Compound	System	Method	Remark	Result
a-SiO$_2$ (4.1 OH/nm²)	band of the symmetric Si-O stretch of OH bonded to Si (mixed with the Si-O stretch of OH bonded to Si; one mode per cell), in-plane cell area of 1.5 nm²	r2SCAN+rVV10	one small patch, and a learned potential made the glass	mean length of the bonds involved in the stretch 1.621 Å; longitudinal interatomic force constant (Cartesian IFC) of the bond 27.2 eV/Å²; band composition (share of the assigned motion) 58 %
Sn in place of Zn at the 180° domain wall on (21-30) in wurtzite ZnO	an IDB* with a kink every 2½ cells, whose step moves those kinks, charge +2, one defect per 89 Å² of wall	HSE06 on r2SCAN+rVV10 geometries	not checked against measurements	activation energy for motion of an equal area of pristine domain wall 0.486 eV